Formula & Case & Method & Mean Born effective charge of Zn (perpendicular to c) [e] & Mean Born effective charge of Zn (along c) [e] & Mean Born effective charge of Mg (perpendicular to c) [e] & Mean Born effective charge of Mg (along c) [e] & Mean Born effective charge of S (perpendicular to c) [e] & Mean Born effective charge of S (along c) [e] \\
\hline
wurtzite-type ZnS with magnesium substituted on 41.7% of the cation sites & zero external stress, random alloy modelled by one Zn28Mg20S48 SQS & r2SCAN+rVV10 & 1.92 & 1.99 & 1.91 & 2.02 & -1.92 & -2.00 \\